Calculated properties

According to DFT-r2SCAN, Ba5Sn2 (space group C2/c) has an EFG tensor eigenvalue Vzz for Sn of 5.79 ×10²¹ V/m² and an EFG asymmetry parameter η at the Sn site of 0.37.

According to DFT-r2SCAN, orthorhombic Ni5Pt6Sn (space group Immm) has a Drude plasma frequency of 4.79 eV, a √⟨v_F²⟩ of 3.56 ×10⁵ m/s, an electrical resistivity times electron MFP of 10.7 ×10⁻¹⁶ Ω m², a minimum plasma frequency of 4.55 eV, a maximum plasma frequency of 5.06 eV and a product of bulk resistivity and mean free path (ρ0λ) along the optimal axis of 10.2 ×10⁻¹⁶ Ω m².

At the DFT-r2SCAN level, monoclinic UFeH6 (space group C2/m) shows a U magnetic moment of 1.76 Bohr magnetons.

At the DFT-r2SCAN level, Y7SbS5 (space group Cmcm) shows a shortest Y–S distance of 2.70 Å and a shortest Y–Sb distance of 3.04 Å.

At the DFT-r2SCAN level, tetragonal BaPd8As4 (space group I4/m) shows a maximum ρλ over the transport axes of 22.9 ×10⁻¹⁶ Ω m².

At the r2SCAN+U level, trigonal LiMgCrF6 (space group P-31c) shows a conduction-band effective mass parallel to the ab plane of 25 m_0 and an electron effective mass me* along the c direction of 11 m_0.

At the DFT-r2SCAN level, monoclinic KTcF5 (space group C2/c) shows a theoretical Eg (direct) of 1.92 eV.

At the r2SCAN+rVV10 level, Na3CdIn3Cl8 (space group R-3m) shows an EFG tensor eigenvalue Vzz for Na of 0.22 ×10²¹ V/m², an EFG asymmetry parameter η at the Na site of 0.11, a modulus of the sodium nuclear quadrupole coupling e²Qq/h of 0.548 MHz, a highest ν_NQR(Na) of 0.275 MHz, an EFG tensor eigenvalue Vzz for Cd of 0.57 ×10²¹ V/m² and an EFG asymmetry parameter η at the Cd site of 0.00.

According to DFT-r2SCAN, monoclinic Sr4NiRh2C5 (space group C2/m) has a maximum ρλ over the transport axes of 250 ×10⁻¹⁶ Ω m².

At the r2SCAN+rVV10 level, CsCr5Te8 (space group C2/m) shows a ΔHf of -0.59 eV/atom.

At the r2SCAN+U level, rhombohedral Cu2Ti3Nb(PO4)6 (space group R3) shows an EFG tensor eigenvalue Vzz for Nb of -1.65 ×10²¹ V/m², an EFG asymmetry parameter η at the Nb site of 0.00, a modulus of the niobium nuclear quadrupole coupling e²Qq/h of 12.7 MHz and a highest ν_NQR(Nb) of 2.12 MHz.

According to r2SCAN+U, cubic YUF6 (space group Fm-3m) has a magnitude of the spin contribution to the uranium magnetic moment in the presence of SOC of 2.40 Bohr magnetons and a total ms (with SOC) of 2.91 μB per formula unit.

At the DFT-r2SCAN level, rhombohedral Sc8Si3AsTe4 (space group R-3m) shows an average Sc Bader charge of 1.60 e, an average Si Bader charge of -1.95 e, an average As Bader charge of -1.79 e and an average Te Bader charge of -1.30 e.

At the DFT-r2SCAN level, tetragonal LaPdAuAl2 (space group P4/nmm) shows a volume-normalized absorption cross section of a small nanosphere in water (400–700 nm) of 26 μm²/μm³ and a volume-normalized absorption cross section of a small nanosphere in water (700–1350 nm) of 5.7 μm²/μm³.

At the r2SCAN+rVV10 level, hexagonal BaPdBi (space group P63/mmc) shows a modulus of rigidity (G) of 18.0 GPa, an elastic modulus (E) of 48.4 GPa, a Poisson's ratio ν of 0.34, a crystallographic density Dx of 8.05 g/cm³, a K of 47.6 GPa and an AU of 0.71.

According to DFT-r2SCAN, orthorhombic Cu2Ag4Au5 (space group Pbam) has a maximum ρλ over the transport axes of 19.1 ×10⁻¹⁶ Ω m².

According to DFT-r2SCAN, orthorhombic BaPF (space group Cmcm) has a width of the photon-energy range with hyperbolic dispersion of 2.14 eV and an absorptive part ε2 of the interband dielectric function averaged from 800 to 2500 nm of 5.2.

At the r2SCAN+U level, YbFeF6 (space group R-3) shows a m*_DOS (electrons) of 19 m_0, a NC (300 K) of 2e+21 per cm³, an energy offset to the CBM of the other spin channel of 1.78 eV, an effective hole mass of 17 m_0, an effective hole mass for density of states calculations of 20 m_0 and an effective valence band density of states (300 K) of 2.2e+21 per cm³.

According to DFT-HSE06, ludlamite (Fe3(PO4)2·4H2O) has a theoretical Eg (direct) of 4.15 eV.

According to DFT-r2SCAN, orthorhombic HfZn5 (space group Cmmm) has a reflectance dip wavelength of 450 nm and a reflectivity at the dip wavelength of 48 %.

According to r2SCAN+rVV10, trigonal CaMg2BiAs (space group P3m1) has an average Ca Bader charge of 1.44 e, an average Mg Bader charge of 1.56 e, an average Bi Bader charge of -2.23 e and an average As Bader charge of -2.34 e.

According to DFT-r2SCAN, tetragonal Ag2BeSiS4 (space group I-4) has a stiffness matrix element C11 of 105 GPa, a stiffness matrix element C12 of 63.9 GPa, a stiffness matrix element C13 of 62.4 GPa, a stiffness matrix element C33 of 86.1 GPa, a stiffness matrix element C44 of 24.7 GPa and a stiffness matrix element C66 of 37.8 GPa.

According to DFT-r2SCAN, Ca2Cu3Si5 (space group Ibam) has a Cu 3d electron count per atom (filled states) of 9.7, a normalized first moment of the occupied Cu 3d projected density of states about EF of -4.04 eV, a Si 3p electron count per atom (filled states) of 3.3 and a normalized first moment of the occupied Si 3p projected density of states about EF of -3.90 eV.

At the DFT-r2SCAN level, tetragonal KTl(SeH)2 (space group I4/m) shows a ΔHf of -0.53 eV/atom.

According to r2SCAN+U, tetragonal Sr3LaV4O12 (space group I4/m) has a total magnetic moment per atom of 0.00 μB per atom.

At the DFT-r2SCAN level, tetragonal CaNiGe3 (space group I4mm) shows a color coordinate L* of 80, a CIE a* of -1, a b* coordinate in CIELAB colour space of -2 and a chroma (C*ab) of 2.

At the DFT-r2SCAN level, Au4GaAl (space group P4/mmm) shows a modulus of the aluminum nuclear quadrupole coupling e²Qq/h of 1.80 MHz and a highest ν_NQR(Al) of 0.540 MHz.

At the DFT-r2SCAN level, tetragonal CoNi6Zn (space group P4/mmm) shows a modulus of rigidity (G) of 94.7 GPa, an elastic modulus (E) of 246 GPa, a Poisson's ratio ν of 0.30, a crystallographic density Dx of 9.16 g/cm³, a K of 204 GPa and an AU of 1.2.

According to DFT-r2SCAN, Ti4MoCo3 (space group P4/mmm) has a reflectance at 450 nm of 55 %, a reflectance at 550 nm of 53 %, a reflectance at 633 nm of 53 % and a reflectance at 650 nm of 53 %.

According to r2SCAN+U, tetragonal Rb4AgPu3O12 (space group I4/m) has a total magnetic moment per atom of 0.15 μB per atom.

At the r2SCAN+U+rVV10 level, Cs3VCl7 (space group P4/mbm) shows an effective valence band density of states (300 K) of 1e+21 per cm³, a ΔE to next VB (same spin) of 0.00 eV and an energy separation between the spin-up and spin-down valence-band maxima of 0.02 eV.

At the DFT-r2SCAN level, CsRb2HgH5 (space group I4/mcm) shows a modulus of the rubidium nuclear quadrupole coupling e²Qq/h of 8.78 MHz and a highest ν_NQR(Rb) of 4.42 MHz.